Computed values

InAu$_{2}$Hf$_{2}$ (P4$_{2}$/mnm) was studied in DFT (PBEsol), where its K$_{0}$ equals 148 GPa.

AuAg$_{4}$Pd$_{5}$Mg$_{2}$ (Cm) was studied in EAM (force field), where its K$_{0}$ equals 108 GPa.

Within rigid-ion Morse (force field), Ti3SiO8 (Immm) is found to have a K$_{0}$ of 241 GPa.

Al$_{2}$Cu$_{2}$Ag (P4/mbm) was studied in PET-MAD-S 1.6 (machine-learned potential), where its K$_{0}$ equals 106 GPa.

Within DFT (PBEsol), AgRh$_{2}$Sr$_{6}$ (P-31m) is found to have a K$_{0}$ of 23 GPa.

Pt$_{12}$CuMnTa$_{2}$ (I4/mmm) was studied in SevenNet-0 (machine-learned potential), where its K$_{0}$ equals 233 GPa.

Within DFT (PBEsol), Rb$_{2}$GeClBr$_{3}$ (Immm) is found to have a K$_{0}$ of 20 GPa.

Within DFT (PBEsol), TaZr$_{3}$C$_{2}$ (P-3m1) is found to have a K$_{0}$ of 146 GPa.